Calculated properties

Crystal, Case, Functional, Remark, "O 1s binding energy shift in the initial-state approximation, relative to the O mean in the pristine film [eV]", "O 1s binding energy shift in the initial-state approximation, relative to the same atom without the defect [eV]"
amorphous phase of In-Ga-Zn-O with 2:1:1 cation stoichiometry, "O atom (bonded to 2 In and 1 Ga; 3.05 Å from the defect) at an O vacancy holding one H (charge +1; as H on metal; the missing O was bonded to 1 In, 1 Ga and 1 Zn; nearest metals Ga at 1.7 Å, Zn at 2.1 Å, In at 2.1 Å, In at 3.6 Å and In at 3.8 Å)", DFT-r2SCAN, "not checked against measurements; a learned potential made the glass; without the cell's charged background, about 0.2 eV higher per unit of positive charge; with the core hole its sign may differ", 0.00, 0.24
amorphous phase of In-Ga-Zn-O with 5:1:3 cation stoichiometry, "O atom (bonded to 2 In, 1 Ga and 1 Zn; 2.83 Å from the defect) at an O vacancy holding two H (charge 0; as two H on metals; the missing O was bonded to 2 In and 1 Zn; nearest metals In at 2.1 Å, In at 2.1 Å, Zn at 2.2 Å, In at 3.2 Å and Zn at 3.2 Å)", DFT-r2SCAN, not checked against measurements; a learned potential made the glass; with the core hole its sign may differ, 0.67, -0.05